## Bi2ScInO6 (R3), at 300 K
r²SCAN results
ω at 50% κph accumulation (100 nm grains): 48 cm^-1
ω at 90% κph accumulation (100 nm grains): 173 cm^-1

## VOF3 (P21/c)
r²SCAN+rVV10 results
average on-site IFC (V): 764 N/m
average on-site IFC (O): 346 N/m
average on-site IFC (F): 172 N/m

## CoFe2(PO4)3 (R-3c)
r²SCAN+U and HSE06 results
highest LO frequency of the IR-active modes: 1275 cm^-1

## příbramite (CuSbSe2) (Pnma), at 300 K
r²SCAN+rVV10 results
percentage ratio of third-order to harmonic forces under classical thermal sampling: 23
Γ_4ph as a percentage of Γ_total for heat-carrying phonons: 14
Wigner coherence term as a percentage of total κL: 8

## RbBiO2 (C2/c)
r²SCAN results
electron Fröhlich coupling constant: 3.03
electron polaron binding energy: 139 meV
m*_pol (electron): 1.8 m0
Fröhlich coupling constant α for holes: 4.55
polaron binding energy for holes: 204 meV
⟨ħω_LO⟩: 43 meV

## GdBi2O4Cl (P4/mmm), at 300 K
r²SCAN results
κL along a: 8.7 W/(m K)
κL,b: 8.7 W/(m K)
phonon thermal conductivity parallel to c: 1.0 W/(m K)

## Sb2SeS2 (C2/m)
r²SCAN with spin–orbit coupling results
remark: The undoped crystal's own electrons and holes change the coefficient by 10 μV/K or more up to 10¹⁸ per cm³ at 900 K, and the second set's often at heavier doping and lower temperature too. Those values hang on the gap, and on giving electrons and holes the same relaxation time. r2SCAN usually makes a gap too narrow. HSE06 gives these bands a gap of 1.36 eV
undoped electrical conductivity over relaxation time along the best-conducting direction at 600 K: 0.00037 ×10¹⁸ per Ω m s
undoped electrical conductivity over relaxation time along the best-conducting direction at 900 K: 0.023 ×10¹⁸ per Ω m s
undoped σ/τ along the second-best conducting axis at 600 K: 0.00027 ×10¹⁸ per Ω m s
undoped σ/τ along the second-best conducting axis at 900 K: 0.014 ×10¹⁸ per Ω m s
electrical conductivity divided by relaxation time (undoped, third-best conducting axis, 600 K): 0.00015 ×10¹⁸ per Ω m s
electrical conductivity divided by relaxation time (undoped, third-best conducting axis, 900 K): 0.0082 ×10¹⁸ per Ω m s

## BaTb2O4 (Pnma), at 600 K
r²SCAN results
κL along a: 2.2 W/(m K)
κL,b: 4.2 W/(m K)
phonon thermal conductivity parallel to c: 1.9 W/(m K)